* Ti₃PtS₈ [R3̄m], at 4.5 gigapascals: r2SCAN+D3(BJ) (remark: doubtful: the gap is so narrow that the bands may be crossed or inverted) calculated band gap 0.1 eV
* C₆Al₂Cl₁₀N₂S₄ [P1̄], at 0.5 gigapascals: HSE06+D3(BJ) (remark: doubtful) mean electron effective mass 2.09 m_e
* 9R-ZnS: HSE06 bulk modulus 75 GPa; vs expt.: ZnS (phase not stated): bulk modulus = 77.6 GPa
* NbVN₂ [Imm2]: WC density of states within about 0.4 eV of the Fermi level 0.220 states/eV per atom
* Zn3Cd5S8 [Pm]: HSE06 calculated smallest direct gap 2.431 eV
* CsRbCd₂SbAs [Amm2]: r2SCAN volume 34 Å³/atom
* HfNiGeSi [P4/nmm]: PBEsol volume 15 Å³/atom
* ScHfYTi₅ [Amm2]: MACE-MPA-0 (machine-learned potential) (remark: without LO-TO splitting) highest zone-center phonon frequency 203 cm-1
* Mg₂Pb₄I₁₁Br [Pm]: LDA mean electron effective mass 0.27 m_e
* Hf₂N [P4₂/mnm]: N12-SX calculated band gap 0.0 eV
* CsUZrTe₅ [Pmma], +0.75% shear, axes [001] and [010]: PBEsol+SOC density of states within about 0.4 eV of the Fermi level 0.832 states/eV per atom, largest spin moment on one atom 1.439 μB, largest orbital moment on one atom, in size 2.140 μB
* NaBe₂Zn₂P₃ [R3m], ordered, space group R3m, 50% unlike pairs: HSE06 onset of strong absorption (10 per μm) 2.625 eV, reflectance at 589 nm 27.87 %, refractive index at 589 nm 3.236, extinction coefficient at 589 nm 0.041, refractive index at 193 nm 1.715, extinction coefficient at 193 nm 3.068
* Ni₉ZnBi₂ [P4/mmm]: PBEsol bulk modulus 174 GPa
* NaUS4 [R-3m]: HSE06 formation energy -1.0 eV/atom
* Mo₃S₅Se [R3]: r2SCAN+rVV10 calculated band gap 0.7 eV
* La₃B₂C₂As₂ [C2/m]: HSE06 calculated band gap 0.0 eV
* Mg₂TaO₃ [C2/m]: PBEsol (remark: doubtful: it relaxed to a cell whose proportions differ from the given one's by over 8%) calculated band gap 0.0 eV
* Cd2Fe3Ge [R-3m]: PET-OMat-S (machine-learned potential) (remark: without LO-TO splitting) highest zone-center phonon frequency 291 cm-1
* CAsF₅N₂OSe₂ [P2₁/c], using the CAsF₅N₂OS₂ cell parameters: r2SCAN+rVV10 (remark: doubtful) hole mass (harmonic mean over directions) 4.379 m_e
* Mo₂TiS₆ [P3̄1m], using the Hf₂TiS₆ cell parameters: PBEsol+SOC net magnetic moment 0.1 μB/atom
* C₆H₂B₂Cl₂Se₄ [P1̄], -1% biaxial strain parallel to (001): r2SCAN+D3(BJ) mean electron effective mass 1.14 m_e
* TlIF6 [R-3m]: HSE06 calculated band gap 4.8 eV
* CsAuSe₂ [P4/mbm], at 1.5 gigapascals: HSE06 mean electron effective mass 0.50 m_e
* Li₂PbSnS₂Se₂ [P4̄2₁m]: PBEsol (remark: doubtful) hole mass (harmonic mean over directions) 0.586 m_e